r2SCAN+rVV10 predicts that a 2D form of SnGeS3 [P2_1/c, #14] (N = 2 layers) has a mean distance to the closest neighbouring atom of 2.292 Å, a thickness d from the bottommost to the topmost atom of 14.39 Å and a mean interlayer d-spacing of 7.102 Å.
DFT (r2SCAN) gives the (10-10) facet of intermetallic La2RuIr3 [P6_3/mmc, #194] (14.1 Å thick film) a mean distance to the closest neighbouring atom of 2.808 Å, a geometric slab thickness excluding atomic radii of 12.82 Å and a minimum atomic pair distance r_min of 2.616 Å.
DFT (r2SCAN) predicts that the (1 1 0) facet of intermetallic WMo2Cr [P4/mmm, #123] (4.3 Å thick film) has a mean distance to the closest neighbouring atom of 2.453 Å, a geometric slab thickness excluding atomic radii of 2.067 Å and a minimum atomic pair distance r_min of 2.416 Å.
DFT-PBEsol predicts that a (110) film of Sr4Mg3Ag (about 11 Å thick (on the ordered crystal's own axes), with Ca for the outermost Sr) has a mean distance to the closest neighbouring atom of 3.286 Å, a thickness d from the bottommost to the topmost atom of 8.520 Å and a nearest-neighbor distance between a substituted site and the rest of the film of 3.293 Å.
hybrid DFT (HSE06) predicts that the (1 0 0) facet of magnesium mercury zinc selenide MgHg2Zn2Se5 [I-4m2, #119] (4.2 Å thick film) has a mean distance to the closest neighbouring atom of 2.464 Å, a geometric slab thickness excluding atomic radii of 2.904 Å and a minimum atomic pair distance r_min of 2.379 Å.
DFT (r2SCAN) predicts that the (100) surface of Sc2NbSi2 [P4/mbm] (13.7 Å film) has a mean distance to the closest neighbouring atom of 2.594 Å, a geometric slab thickness excluding atomic radii of 12.54 Å and a minimum atomic pair distance r_min of 2.413 Å.
DFT (r2SCAN) predicts that the (1 0 0) facet of niobium sulfide Nb2S [P4/nmm, #129] (5.0 Å thick film) has a mean distance to the closest neighbouring atom of 2.466 Å, a geometric slab thickness excluding atomic radii of 3.669 Å and a minimum atomic pair distance r_min of 2.383 Å.
DFT (r2SCAN) gives the (1 1 0) facet of intermetallic Ti3MoPt [Cmcm, #63] (8.5 Å thick film) a mean distance to the closest neighbouring atom of 2.581 Å, a geometric slab thickness excluding atomic radii of 7.832 Å and a minimum atomic pair distance r_min of 2.494 Å.
r2SCAN+D3(BJ) gives a 2D form of TaSn3S2Se6 [P2/m, #10] (N = 2 layers) a mean distance to the closest neighbouring atom of 2.596 Å, a thickness d from the bottommost to the topmost atom of 9.471 Å and a mean interlayer d-spacing of 6.161 Å.
r2SCAN+rVV10 gives a 2D form of manganese nickel sulfide MnNi2S6 [C2/m, #12] (layer count 1) a mean distance to the closest neighbouring atom of 2.259 Å, a thickness d from the bottommost to the topmost atom of 2.591 Å, an a-axis length of 3.314 Å and a b-axis lattice constant of 17.15 Å.
DFT (r2SCAN) predicts that the (10-10) facet of intermetallic MoCo5 [P-62m, #189] (7.5 Å thick film) has a mean distance to the closest neighbouring atom of 2.435 Å, a geometric slab thickness excluding atomic radii of 6.240 Å and a minimum atomic pair distance r_min of 2.364 Å.
hybrid DFT (HSE06) predicts that the (1 0 0) facet of cesium aluminum telluride CsAlTe2 [I4/mcm, #140] (9.0 Å thick film) has a mean distance to the closest neighbouring atom of 2.882 Å, a geometric slab thickness excluding atomic radii of 7.456 Å and a minimum atomic pair distance r_min of 2.640 Å.
DFT (r2SCAN) predicts that the (1 0 0) facet of intermetallic BaAg2In2 [P4/nmm, #129] (9.5 Å thick film) has a mean distance to the closest neighbouring atom of 2.934 Å and a minimum atomic pair distance r_min of 2.798 Å.
hybrid DFT (HSE06) predicts that the (100) surface of BeCdSe2 [Pmn21] (5.8 Å film) has a mean distance to the closest neighbouring atom of 2.289 Å, a geometric slab thickness excluding atomic radii of 4.515 Å and a minimum atomic pair distance r_min of 2.149 Å.
DFT (r2SCAN) gives the (110) surface of SrSc4Zn5 [P4/mmm] (4.8 Å film) a mean distance to the closest neighbouring atom of 2.766 Å, a geometric slab thickness excluding atomic radii of 3.472 Å and a minimum atomic pair distance r_min of 2.660 Å.
DFT (r2SCAN) gives the (1 0 0) facet of calcium manganese ruthenium silicide CaMnRuSi2 [I-4m2, #119] (4.0 Å thick film) a mean distance to the closest neighbouring atom of 2.515 Å, a geometric slab thickness excluding atomic radii of 3.276 Å and a minimum atomic pair distance r_min of 2.331 Å.
DFT (r2SCAN) gives the (11-20) facet of CuHfNS [R-3m, #166] (9.0 Å thick film) a mean distance to the closest neighbouring atom of 2.143 Å, a geometric slab thickness excluding atomic radii of 8.882 Å and a minimum atomic pair distance r_min of 2.036 Å.
DFT (r2SCAN) gives the (11-20) surface of BaAuO2 [R-3m] (10.4 Å film) a mean distance to the closest neighbouring atom of 2.086 Å, a geometric slab thickness excluding atomic radii of 8.242 Å and a minimum atomic pair distance r_min of 1.889 Å.
DFT (r2SCAN) predicts that the (1 0 0) facet of hafnium copper silicide HfCuSi2 [P4/nmm, #129] (3.7 Å thick film) has a mean distance to the closest neighbouring atom of 2.398 Å, a geometric slab thickness excluding atomic radii of 2.384 Å and a minimum atomic pair distance r_min of 2.283 Å.
DFT (r2SCAN) gives the (1 1 0) facet of intermetallic Pd5Ni [P4/mmm, #123] (3.8 Å thick film) a mean distance to the closest neighbouring atom of 2.594 Å, a geometric slab thickness excluding atomic radii of 1.946 Å and a minimum atomic pair distance r_min of 2.492 Å.
DFT (r2SCAN) gives the (0 1 0) facet of Ca2O2Cl3 [C2/m, #12] (10.0 Å thick film) a mean distance to the closest neighbouring atom of 2.207 Å, a geometric slab thickness excluding atomic radii of 9.294 Å and a minimum atomic pair distance r_min of 1.316 Å.
hybrid DFT (HSE06) gives the (1 0 0) facet of ordered Ga0.2Al0.8Sb [I-4m2, #119] (4.4 Å thick film) a mean distance to the closest neighbouring atom of 2.612 Å, a geometric slab thickness excluding atomic radii of 3.129 Å and a minimum atomic pair distance r_min of 2.606 Å.
DFT (r2SCAN) gives the (010) surface of Ru5Pt2 [Immm] (5.7 Å film) a mean distance to the closest neighbouring atom of 2.607 Å, a geometric slab thickness excluding atomic radii of 3.732 Å and a minimum atomic pair distance r_min of 2.558 Å.
DFT (r2SCAN) predicts that the (10-10) surface of Y3NiGa3Si2 [P-62m] (5.9 Å film) has a mean distance to the closest neighbouring atom of 2.638 Å, a geometric slab thickness excluding atomic radii of 4.693 Å and a minimum atomic pair distance r_min of 2.573 Å.